DFT results

AgInNi₂ [P4/mmm] was studied in HSE06, where its enthalpy of formation equals 0.01 eV per atom. Rh3Pd2PtO6 [C2/m] was studied in optB88-vdW, where its DOS within ~0.4 eV of E_F equals 0.258 states/eV per atom.